* orthorhombic Pt5PdFeMn (Amm2): GGA-PBE E_f -0.27 eV per atom